Relaxed structures from a DFT study of CuI (F-43m); in shear on (111) along [-1-12]

They can include metastable forms, forms that only their symmetry keeps from distorting, and reference structures, such as a clean host or a free molecule. Many lattices were held, and may come from another functional.

The crystal (CuI), relaxed in r2SCAN with its shear strain held at 1.4% and its other strains free:
{"group": "Cm", "cell": {"a": 7.386, "b": 4.241, "c": 4.229, "beta": 124.8}, "sites": [["Cu", "2a", 0.4998, 0.5, 0], ["I", "2a", 0.2502, 0, 0.75]]}

The crystal (CuI), relaxed in r2SCAN with its shear strain held at 3.5% and its other strains free:
{"group": "Cm", "cell": {"a": 7.411, "b": 4.227, "c": 4.192, "beta": 124.07}, "sites": [["Cu", "2a", 0.4991, 0.5, 0], ["I", "2a", 0.2509, 0, 0.75]]}

The crystal (CuI), relaxed in r2SCAN with its shear strain held at 7% and its other strains free:
{"group": "Cm", "cell": {"a": 7.444, "b": 4.204, "c": 4.131, "beta": 122.8}, "sites": [["Cu", "2a", 0.498, 0.5, 0.0006], ["I", "2a", 0.252, 0, 0.7494]]}

The crystal (CuI), relaxed in r2SCAN with its shear strain held at 10.5% and its other strains free:
{"group": "Cm", "cell": {"a": 7.472, "b": 4.182, "c": 4.073, "beta": 121.47}, "sites": [["Cu", "2a", 0.497, 0.5, 0.0014], ["I", "2a", 0.253, 0, 0.7486]]}

The crystal (CuI), relaxed in r2SCAN with its shear strain held at 14% and its other strains free:
{"group": "Cm", "cell": {"a": 7.491, "b": 4.163, "c": 4.017, "beta": 120.04}, "sites": [["Cu", "2a", 0.496, 0.5, 0.0026], ["I", "2a", 0.254, 0, 0.7474]]}

The crystal (CuI), relaxed in r2SCAN with its shear strain held at 17.5% and its other strains free:
{"group": "Cm", "cell": {"a": 7.502, "b": 4.146, "c": 3.964, "beta": 118.53}, "sites": [["Cu", "2a", 0.4949, 0.5, 0.0041], ["I", "2a", 0.2551, 0, 0.7459]]}

The crystal (CuI), relaxed in r2SCAN with its shear strain held at 21% and its other strains free:
{"group": "Cm", "cell": {"a": 7.501, "b": 4.131, "c": 3.916, "beta": 116.89}, "sites": [["Cu", "2a", 0.4937, 0.5, 0.0056], ["I", "2a", 0.2563, 0, 0.7444]]}

The crystal (CuI), relaxed in r2SCAN with its shear strain held at 24.5% and its other strains free:
{"group": "Cm", "cell": {"a": 7.488, "b": 4.12, "c": 3.874, "beta": 115.13}, "sites": [["Cu", "2a", 0.4924, 0.5, 0.0072], ["I", "2a", 0.2576, 0, 0.7428]]}

The crystal (CuI), relaxed in r2SCAN with its shear strain held at 28% and its other strains free:
{"group": "Cm", "cell": {"a": 7.471, "b": 4.115, "c": 3.84, "beta": 113.29}, "sites": [["Cu", "2a", 0.4905, 0.5, 0.0067], ["I", "2a", 0.2595, 0, 0.7433]]}

The crystal (CuI), relaxed in r2SCAN with its shear strain held at 31.5% and its other strains free:
{"group": "Cm", "cell": {"a": 7.45, "b": 4.127, "c": 3.823, "beta": 111.32}, "sites": [["Cu", "2a", 0.487, 0.5, 0.0008], ["I", "2a", 0.263, 0, 0.7492]]}

The crystal (CuI), relaxed in r2SCAN with its shear strain held at 29.75% and its other strains free:
{"group": "Cm", "cell": {"a": 7.46, "b": 4.117, "c": 3.828, "beta": 112.32}, "sites": [["Cu", "2a", 0.4891, 0.5, 0.005], ["I", "2a", 0.2609, 0, 0.745]]}

The crystal (CuI), relaxed in PBEsol with its shear strain held at 1.4% and its other strains free:
{"group": "Cm", "cell": {"a": 7.292, "b": 4.189, "c": 4.175, "beta": 124.8}, "sites": [["Cu", "2a", 0.4997, 0.5, 0], ["I", "2a", 0.2503, 0, 0.75]]}

The crystal (CuI), relaxed in PBEsol with its shear strain held at 3.5% and its other strains free:
{"group": "Cm", "cell": {"a": 7.315, "b": 4.175, "c": 4.138, "beta": 124.07}, "sites": [["Cu", "2a", 0.499, 0.5, 0.0001], ["I", "2a", 0.251, 0, 0.7499]]}

The crystal (CuI), relaxed in PBEsol with its shear strain held at 7% and its other strains free:
{"group": "Cm", "cell": {"a": 7.35, "b": 4.152, "c": 4.079, "beta": 122.81}, "sites": [["Cu", "2a", 0.4979, 0.5, 0.0005], ["I", "2a", 0.2521, 0, 0.7495]]}

The crystal (CuI), relaxed in PBEsol with its shear strain held at 10.5% and its other strains free:
{"group": "Cm", "cell": {"a": 7.381, "b": 4.131, "c": 4.019, "beta": 121.5}, "sites": [["Cu", "2a", 0.4969, 0.5, 0.0011], ["I", "2a", 0.2531, 0, 0.7489]]}

The crystal (CuI), relaxed in PBEsol with its shear strain held at 14% and its other strains free:
{"group": "Cm", "cell": {"a": 7.396, "b": 4.113, "c": 3.962, "beta": 120.07}, "sites": [["Cu", "2a", 0.4958, 0.5, 0.0024], ["I", "2a", 0.2542, 0, 0.7476]]}

The crystal (CuI), relaxed in PBEsol with its shear strain held at 17.5% and its other strains free:
{"group": "Cm", "cell": {"a": 7.407, "b": 4.097, "c": 3.907, "beta": 118.58}, "sites": [["Cu", "2a", 0.4946, 0.5, 0.0039], ["I", "2a", 0.2554, 0, 0.7461]]}

The crystal (CuI), relaxed in PBEsol with its shear strain held at 21% and its other strains free:
{"group": "Cm", "cell": {"a": 7.407, "b": 4.082, "c": 3.857, "beta": 116.97}, "sites": [["Cu", "2a", 0.4934, 0.5, 0.0057], ["I", "2a", 0.2566, 0, 0.7443]]}

The crystal (CuI), relaxed in PBEsol with its shear strain held at 24.5% and its other strains free:
{"group": "Cm", "cell": {"a": 7.395, "b": 4.07, "c": 3.812, "beta": 115.23}, "sites": [["Cu", "2a", 0.4921, 0.5, 0.0075], ["I", "2a", 0.2579, 0, 0.7425]]}

The crystal (CuI), relaxed in PBEsol with its shear strain held at 28% and its other strains free:
{"group": "Cm", "cell": {"a": 7.374, "b": 4.061, "c": 3.773, "beta": 113.39}, "sites": [["Cu", "2a", 0.4908, 0.5, 0.0094], ["I", "2a", 0.2592, 0, 0.7406]]}

The crystal (CuI), relaxed in PBEsol with its shear strain held at 31.5% and its other strains free:
{"group": "Cm", "cell": {"a": 7.348, "b": 4.061, "c": 3.742, "beta": 111.46}, "sites": [["Cu", "2a", 0.4885, 0.5, 0.0089], ["I", "2a", 0.2615, 0, 0.7411]]}

The crystal (CuI), relaxed in PBEsol with its shear strain held at 35% and its other strains free:
{"group": "Cm", "cell": {"a": 7.333, "b": 4.078, "c": 3.728, "beta": 109.49}, "sites": [["Cu", "2a", 0.4848, 0.5, 0.002], ["I", "2a", 0.2652, 0, 0.748]]}

The crystal (CuI), relaxed in PBEsol with its shear strain held at 32.69% and its other strains free:
{"group": "Cm", "cell": {"a": 7.34, "b": 4.065, "c": 3.734, "beta": 110.8}, "sites": [["Cu", "2a", 0.4873, 0.5, 0.0073], ["I", "2a", 0.2627, 0, 0.7427]]}

The crystal (CuI), relaxed in RPBE with its shear strain held at 1.4% and its other strains free:
{"group": "Cm", "cell": {"a": 7.598, "b": 4.367, "c": 4.351, "beta": 124.79}, "sites": [["Cu", "2a", 0.4997, 0.5, 0], ["I", "2a", 0.2503, 0, 0.75]]}

The crystal (CuI), relaxed in RPBE with its shear strain held at 3.5% and its other strains free:
{"group": "Cm", "cell": {"a": 7.623, "b": 4.352, "c": 4.314, "beta": 124.06}, "sites": [["Cu", "2a", 0.4991, 0.5, 0], ["I", "2a", 0.2509, 0, 0.75]]}

The crystal (CuI), relaxed in RPBE with its shear strain held at 7% and its other strains free:
{"group": "Cm", "cell": {"a": 7.659, "b": 4.328, "c": 4.252, "beta": 122.79}, "sites": [["Cu", "2a", 0.4981, 0.5, 0.0002], ["I", "2a", 0.2519, 0, 0.7498]]}

The crystal (CuI), relaxed in RPBE with its shear strain held at 10.5% and its other strains free:
{"group": "Cm", "cell": {"a": 7.687, "b": 4.308, "c": 4.191, "beta": 121.46}, "sites": [["Cu", "2a", 0.4971, 0.5, 0.0005], ["I", "2a", 0.2529, 0, 0.7495]]}

The crystal (CuI), relaxed in RPBE with its shear strain held at 14% and its other strains free:
{"group": "Cm", "cell": {"a": 7.706, "b": 4.29, "c": 4.133, "beta": 120.03}, "sites": [["Cu", "2a", 0.496, 0.5, 0.0009], ["I", "2a", 0.254, 0, 0.7491]]}

The crystal (CuI), relaxed in RPBE with its shear strain held at 17.5% and its other strains free:
{"group": "Cm", "cell": {"a": 7.715, "b": 4.275, "c": 4.079, "beta": 118.5}, "sites": [["Cu", "2a", 0.4947, 0.5, 0.0012], ["I", "2a", 0.2553, 0, 0.7488]]}

The crystal (CuI), relaxed in RPBE with its shear strain held at 21% and its other strains free:
{"group": "Cm", "cell": {"a": 7.711, "b": 4.265, "c": 4.031, "beta": 116.84}, "sites": [["Cu", "2a", 0.4929, 0.5, 0], ["I", "2a", 0.2571, 0, 0.75]]}

The crystal (CuI), relaxed in RPBE with its shear strain held at 24.5% and its other strains free:
{"group": "Cm", "cell": {"a": 7.698, "b": 4.274, "c": 4.01, "beta": 114.94}, "sites": [["Cu", "2a", 0.4887, 0.5, 0.9908], ["I", "2a", 0.2613, 0, 0.7592]]}

The crystal (CuI), relaxed in RPBE with its shear strain held at 22.75% and its other strains free:
{"group": "Cm", "cell": {"a": 7.707, "b": 4.265, "c": 4.015, "beta": 115.94}, "sites": [["Cu", "2a", 0.4914, 0.5, 0.9973], ["I", "2a", 0.2586, 0, 0.7527]]}

The crystal (CuI), relaxed in RPBE with its shear strain held at 23.45% and its other strains free:
{"group": "Cm", "cell": {"a": 7.703, "b": 4.266, "c": 4.009, "beta": 115.56}, "sites": [["Cu", "2a", 0.4907, 0.5, 0.996], ["I", "2a", 0.2593, 0, 0.754]]}
